First-principles data

r²SCAN ΔSCF on r²SCAN+rVV10 geometries gives a surface Ru atom (bonded to H and 9 Ru; 1.2 Å below the adsorbate-free surface's top heavy atom) beside intact adsorbed trimethyl(pyrrolidino)silane on Ru(0001)-(2×2) with 0.25 ML of O in hcp sites (coverage 0.99 per nm²) (remark: its lab check passed, but had no case like this) a Ru 3d5/2 binding energy (referenced to the Fermi level, calibrated to one measured line) of 279.56 eV, a Ru 3d5/2 relative binding energy (substrate line set to zero) of -0.44 eV, a Ru 3d5/2 BE shift from the substrate line (initial-state part only) of -0.41 eV and a final-state term of ΔE_B(Ru 3d5/2) relative to the substrate peak of -0.03 eV.